H-covered Si(100)-(2×1) at 1 ML (one H per dimer atom), reaction Si-H* + VOCl3 → Si-VOCl2* + HCl (ligand exchange on a hydrogen-ended surface), periodic surface cell, 1.18 nm²
functional: r²SCAN+rVV10
remark: not checked against measurements
E_ads before reaction (negative = bound): -0.38 eV
reaction energy from separated reactants to separated products: 0.64 eV
reaction energy to the adsorbed product state, referenced to the separated reactants, before desorption: 0.84 eV

bare Ge(111), with adatoms and rest atoms (2×2), etch step PF3(g) → F (on 1 Ge) + PF2 (on 1 Ge) (PF3 breaking its P-F bond), supercell cross-section 1.66 nm²
functional: r²SCAN+rVV10
remark: not checked against measurements
adsorption energy E_ads before reaction (negative = exothermic): -0.31 eV
product energy relative to the separated reactants: -0.19 eV

α-cristobalite SiO2(101) surface with a single-silanol density of 4.9 nm⁻², reaction O-GaCl2* + Sb(SiMe3)3 → O-GaCl(Sb(SiMe3)2)* + SiMe3Cl (ligand swap with a co-reactant; following O-H* + GaCl3 → O-GaCl2* + HCl; the grafted Ga is bonded to one O and one OH of the surface), periodic surface cell, 1.63 nm²
functional: r²SCAN+rVV10
remark: not checked against measurements
E_ads before reaction (negative = bound): -1.44 eV
reaction energy from separated reactants to separated products: -0.55 eV
energy change from the separated reactants to the separated products, at the energetically preferred site found: -1.01 eV
reaction energy to the adsorbed product state, referenced to the separated reactants, before desorption: -1.23 eV
E_des of the gaseous product: 0.68 eV